DFT results

amorphous In-Ga-Zn oxide (In:Ga:Zn = 3:1:2), O atom (bonded to 1 In and 2 Ga at 1.82 to 2.20 Å), defect-free, quenched sample 7
functional: r2SCAN with semicore states
remark: such values missed their lab check; a learned potential made the glass
¹⁷O quadrupolar coupling constant C_Q: 4.97 MHz

a-InGaZnO4, O atom (bonded to 1 Ga and 3 Zn; 2.84 Å from the defect) at an O vacancy holding one H (charge +1; as H on metal; the missing O was bonded to 3 In and 1 Ga; nearest metals In at 2.1 Å, In at 2.2 Å, Ga at 2.3 Å, In at 2.3 Å and Ga at 3.3 Å)
functional: HSE06 on r2SCAN geometries
remark: such values missed their lab check; a learned potential made the glass
¹⁷O quadrupolar coupling constant C_Q: -4.32 MHz